A gold atom occupying an indium lattice site in InP (neutral, 2 unpaired electrons, 1e20 defects/cm³, 300 K, relaxation-time approximation) was studied in PBEsol (partly with r2SCAN force constants) + T-matrix and Boltzmann transport (remark: the same calculation in r2SCAN missed its lab check; leaves out scattering by the defect's spin or reorientation; from a small supercell, whose images affect the defect strongly; sensitive to a small gap between the defect's levels), where its phonon frequency at 50% thermal conductivity accumulation equals 1.3 THz and its phonon MFP at 50% thermal conductivity accumulation equals 130 nm.
breakdown of CH3N(C)CH2 already adsorbed on iridium (111) into CH3NC* and CH2* was studied in RPBE//rev-vdW-DF2 (remark: the barrier may be too low, as DFT didn't follow the whole path), where its E_TS − E_IS, with the adsorbed reactant as initial state equals 0.75 eV.
Within r2SCAN+rVV10, a full inhibitor layer of butanal (bound by butanal → C4H8O*) on amorphous MoO3 slab with a surface OH density of 4.1 per nm², modeling the native oxide on molybdenum (1.46 nm² cell, 4.8 molecules per nm²) (remark: one patch of a glass that a learned potential made; some protons have moved; this layer may not form) is found to have an average C-O distance in the surface bonds of 1.41 angstrom, an average C-Mo distance in the surface bonds of 2.58 angstrom, an average O-Mo distance in the surface bonds of 1.92 angstrom, a mean Q_Bader of a molecule's largest adsorbed fragment of 0.29 e and a difference in cell dipole moment, inhibited minus uninhibited surface (positive if its positive end points outward) of 1.36 e Å.
Within PBEsol ΔSCF on r2SCAN+rVV10 geometries, GaN(10-10) with one NH2 on each surface Ga atom and one H on each surface N atom (remark: its lab check passed, but had no case like this) is found to have a binding energy E_b of the 1s level of interior nitrogen approximately 6 Å deep (with respect to the vacuum level, aligned to one measured peak) of 401.23 eV.
Within transition-state theory on r2SCAN+rVV10, the reaction Hf(NMe2)4 → C8H23HfN4* + H* (by C-H scission; Hf(NMe2)4 = tetrakis(dimethylamido)hafnium) at a full inhibitor layer of 2,2,6,6-tetramethyl-3,5-heptanedione (enol) (bound by Hthd → C11H19O2* + ½ H2; 1.9 per nm²) on clean Ru(0001) (1.57 nm² cell, gas at 10 Pa) (remark: not checked against measurements; a product has no bond to the surface, and might desorb; with estimated vibrations) is found to have a log10 of the backward rate constant (s⁻¹) at 250 °C of 10.3.
Within DFT (r2SCAN), a defect pair of a substitutional carbon dopant and a substitutional gold dopant in Si (charge +1, Cs but nearly C3v symmetry, atom: the defect's C, with 3 Si and 1 Au as neighbours) is found to have an on-site IFC along the stiffest principal axis (rest of the lattice fixed) of 15.7 eV/Å², an on-site force constant along the intermediate principal axis (all other atoms fixed) of 14.1 eV/Å² and a minimum principal value of the onsite force-constant tensor Φ_ii (all other atoms clamped) of 10.6 eV/Å².
Si–Si scission in Si(OH)3-SiH3 (Si cluster model) by HO2⁻ in water without O–O scission (3 further explicit waters, etchant at 1 mol/L, associative path) was studied in r2SCAN-D4/SMD//B3LYP-D4 (remark: this method missed its lab check), where its ΔG of the reactant complex vs. separated reactants (25 °C) equals -23.3 kJ/mol, its ΔG of TS1 for Si-O bond formation at 25 °C with respect to the separate reactants equals 13.6 kJ/mol, its free-energy difference at 25 °C (first intermediate, an adduct, minus separated reactants) equals -3.8 kJ/mol, its Gibbs free energy of TS2 (Si–Si bond cleavage) relative to the separated reactants at 25 °C equals 30.4 kJ/mol, its Gibbs free energy change at 25 °C from the separated reactants to the second intermediate, with the bond broken and a new group bonded to the central atom equals -10.5 kJ/mol and its ΔG(TS3, H transfer) vs. separated reactants at 25 °C equals -12.3 kJ/mol.
Within HSE06 on r2SCAN geometries, an In atom (bonded to 5 O; 3.35 Å from the defect) at an O vacancy holding one H (charge +1; as H on metal; the missing O was bonded to 4 In; nearest metals In at 2.1 Å, In at 2.2 Å, In at 2.3 Å, Ga at 3.3 Å and In at 3.6 Å) in non-crystalline In-Ga oxide of metal composition In:Ga = 1:2 (remark: such values missed their lab check, which had only other elements; a learned potential made the glass) is found to have a C_Q(¹¹⁵In) of -188 MHz.
One CO2 molecule in hydrogenated amorphous carbon (a-C:H) with 36% H (modelled as C96H54) (at one cell's bottleneck, in a ring of 17 C atoms, centred 1.46 Å from the nearest atom of the undisturbed glass, closest contact O to H 1.98 Å) was studied in r2SCAN+rVV10 (remark: the glass is a bond-switching model; for the intact gas, which may also react with the glass), where its hop distance over the barrier equals 4.4 angstrom, its largest shift in position of a glass atom from before to after the hop equals 1.2 angstrom, its single-hop migration barrier from the shallower site (coarser settings) equals 0.17 eV and its ΔE‡ for that one hop from the deeper to the shallower site (coarser settings) equals 1.57 eV.
SiC adsorbed on CoAl(110) exposing both Al and Co atoms was studied in r2SCAN+rVV10//rev-vdW-DF2 (remark: the same calculation in rev-vdW-DF2 missed its lab check; the slab's lower magnetic state isn't used), where its formation energy taking CH4(g), SiH4(g) and H2(g) as reference states equals 1.67 eV.
Sn_Ga accompanied by added H near the interface of an a-SiO2 layer on a-InGaZnO4 (model #2) (6.3 Å into the amorphous InGaZnO4 from interface 1) was studied in DFT (r2SCAN) (remark: one site in one model; not checked against measurements), where its ΔE_pass relative to H2 molecules, E_F at mid-gap of a-InGaZnO4 (negative = exothermic) equals -1.77 eV.
Within HSE06 on r2SCAN geometries, a Ga atom (bonded to 4 O; 3.45 Å from the defect) at an O vacancy holding one H (charge -1; as H on metal; the missing O was bonded to 2 In and 1 Ga; nearest metals Ga at 2.0 Å, In at 2.6 Å, In at 2.9 Å, Ga at 2.9 Å and Zn at 3.3 Å) in amorphous InGaZnO4 of low density (5.53 g/cm³) (remark: such values missed their lab check; a learned potential made the glass; metals trap two of the electrons, and in HSE06 such forms are almost never as stable as charge +1) is found to have a NQCC C_Q for Ga-71 of 10.4 MHz.
Within r2SCAN+rVV10, tetragonal (P42/nmc) HfO2 with Sn on 18.8% of the cation sites (stress-free, one quasi-random Hf26Sn6O64 cell) (remark: not checked against measurements; the tetragonal cell is distorted, and is tetragonal only on average) is found to have a min(a_pc, b_pc, c_pc) of 5.054 angstrom, an intermediate pseudocubic lattice parameter of 5.070 angstrom and a longest pseudocubic lattice parameter of 5.243 angstrom.
Within hybrid DFT (HSE06), hexagonal BaZnSi [P6_3/mmc] (r2SCAN structure) is found to have a G/A (ballistic) across (0001) of 0.0612 ×10¹⁵ S/m², a G/A (ballistic) across (10-10) of 0.109 ×10¹⁵ S/m², a G/A (ballistic) across (11-20) of 0.110 ×10¹⁵ S/m² and a G/A (ballistic) across (10-11) of 0.105 ×10¹⁵ S/m².
Within DFT (PBEsol), monoclinic (P21/c) ZrO2 with Sc on 12.5% of cation sites and F on 6.25% of anion sites (stress-free, one quasi-random Zr28Sc4O60F4 cell) (remark: not checked against measurements) is found to have a mean electronic dielectric constant of 5.10.
A defect pair of a hydrogen interstitial and a boron atom occupying a silicon lattice site in beta-Si3N4 (net spin 0 μB at charge 0 and 1 μB at charge -1, in a metastable form at charge -1) was studied in hybrid DFT (HSE06) (remark: it has rearranged away from the named sites; one charge is never the lowest (negative U); such energies were too low in their lab check), where its vertical photoionisation energy for electron release from charge state -1 equals 2.03 eV and its vertical photoluminescence energy for hole capture at charge -1 equals 3.74 eV.
The initial uptake of MoCl5 after the inhibitor (dimethylamino)trimethylsilane (100 Pa; a full layer wherever it stays) on bare W(110) versus amorphous Si3N4 with 4.3 NH2 and 4.3 NH per nm² (precursor at 10 Pa) was studied in transition-state theory on rev-vdW-DF2//r2SCAN+rVV10 (no better than guessing on published processes) (remark: this method missed its lab check on sticking probabilities; first steps on ideal surfaces, not a film's selectivity; one patch of a glass that a learned potential made; the limits are for a further step that takes 1 s or no time; the slab has a lower form; this approach missed its lab check on selectivity; uptake on Si3N4 may be too high; uptake on W(110) may be too high), where its lower limit of log_10[R_uptake(W(110))/R_uptake(Si3N4)] at 550 °C equals 0.4 and its upper limit of log10(R_W(110)/R_Si3N4) for uptake at 550 °C equals 1.4.
gaseous Zr(OMe) (name: methoxozirconium) was studied in ωB97X-D3(BJ), where its E_ZPE equals 1.129 eV, its harmonic frequency of the softest vibrational mode equals 129 cm-1 and its harmonic wavenumber of the highest-frequency mode equals 3134 cm-1.
Within hybrid DFT (HSE06), a defect pair of the nitrogen vacancy and a carbon atom occupying a nitrogen lattice site in orthorhombic Si2N2O [Cmc2_1] (charge +3, spin 1/2, about C1 symmetry) is found to have a total spin population on the C atoms of 0.81 electrons, a total spin population on the N atoms of 0.08 electrons, a total spin population on the O atoms of 0.07 electrons and a total spin population on the Si atoms of 0.04 electrons.
Within ωB97M(2)//PBE0-D3(BJ), the gas-phase reaction CuCp(N2) → CuCp + N2 (remark: this method missed its lab check) is found to have a bond-breaking enthalpy at 298 K of 132.3 kJ/mol.
A Zn atom (bonded to 4 O; 3.72 Å from the defect) at an O vacancy (charge 0; the missing O was bonded to 4 Zn; nearest metals Zn at 1.5 Å, Zn at 1.5 Å, Zn at 1.8 Å, Ga at 2.9 Å and Zn at 3.0 Å) in non-crystalline Ga-Zn oxide of metal composition Ga:Zn = 1:2 was studied in HSE06 on r2SCAN geometries (remark: such values missed their lab check; a learned potential made the glass), where its ⁶⁷Zn quadrupole coupling C_Q (eQV_zz/h) equals -9.0 MHz.
Within PBE0-D3(BJ), gaseous Sc(iPr)Cl2 is found to have a Sc-C bond distance, center to ligand of 2.122 angstrom, a Sc-Cl bond distance, center to ligand of 2.305 angstrom, an IAO atomic charge at the Sc centre of 1.29 e and a Q_Bader of the central Sc of 1.91 e.
Within HSE06 on r2SCAN geometries, an O atom (neighbours Ga at 1.85 Å (which has 4 O), Ga at 1.85 Å (3 O), Zn at 2.04 Å (4 O); 2.52 Å from the defect) at an O vacancy (charge +1; the missing O was bonded to 2 Ga and 2 Zn; nearest metals Ga at 1.7 Å, Zn at 2.0 Å, Ga at 2.5 Å, Zn at 2.7 Å and Zn at 2.9 Å) in non-crystalline Ga-Zn oxide of metal composition Ga:Zn = 1:1 (remark: a learned potential made the glass; this form is never the stable one in HSE06) is found to have a N_s↑ − N_s↓ in the atom's PAW sphere of 0.010 electrons and a p contribution to the atom's net spin in its projector augmented-wave (PAW) sphere of 0.056 electrons.
the gas-phase dissociative electron attachment e⁻ + Mg(NH2)(NEtMe) → Mg(NH2) + NEtMe⁻ was studied in r2SCAN-D4//ωB97X-D3(BJ) (remark: not checked against measurements), where its thermochemical threshold E_th(0 K) equals 2.18 eV.